## amorphous In-Zn mixed oxide with a molar In-to-Zn ratio of 2:1, In atom (bonded to 6 O at 2.12 to 2.22 Å), defect-free, quenched sample 4
r²SCAN results
remark: such values missed their lab check, which had only other elements; a learned potential made the glass
¹¹⁵In C_Q: 145 MHz
EFG asymmetry parameter η: 0.84

## amorphous In-Ga mixed oxide with a molar In-to-Ga ratio of 2:1, In atom (bonded to 6 O; 3.15 Å from the defect) at an O vacancy holding one H (charge -1; as H on metal; the missing O was bonded to 2 In and 1 Ga; nearest metals Ga at 1.5 Å, In at 2.0 Å, In at 2.6 Å, In at 3.2 Å and Ga at 3.2 Å)
r²SCAN results
remark: such values missed their lab check, which had only other elements; a learned potential made the glass; it may ionize in a larger cell; metals trap two of the electrons, and in HSE06 such forms are almost never as stable as charge +1
¹¹⁵In C_Q: 264 MHz
EFG asymmetry parameter η: 0.47

## amorphous In-Zn mixed oxide with a molar In-to-Zn ratio of 5:1, In atom (bonded to 5 O; 3.50 Å from the defect) at an O vacancy (charge 0; the missing O was bonded to 2 In and 1 Zn; nearest metals In at 1.2 Å, In at 2.1 Å, Zn at 2.2 Å, Zn at 3.1 Å and In at 3.4 Å)
r²SCAN results
remark: such values missed their lab check, which had only other elements; a learned potential made the glass
¹¹⁵In C_Q: -228 MHz
EFG asymmetry parameter η: 0.55

## amorphous In-Ga mixed oxide with a molar In-to-Ga ratio of 3:1, In atom (with a share of the trapped electrons; neighbours O at 2.06, 2.12, 2.18 and 2.38 Å; nearest metal In at 2.71 Å; 3.91 Å from the defect) at interstitial H (charge -1; as a hydroxyl; nearest metals In at 2.4 Å, Ga at 2.6 Å, In at 2.6 Å, In at 2.7 Å and In at 2.8 Å)
HSE06 on r2SCAN geometries results
remark: such values missed their lab check, which had only other elements; a learned potential made the glass; it may ionize in a larger cell; metals trap two of the electrons, and in HSE06 such forms are almost never as stable as charge +1
¹¹⁵In C_Q: -276 MHz
EFG asymmetry parameter η: 0.34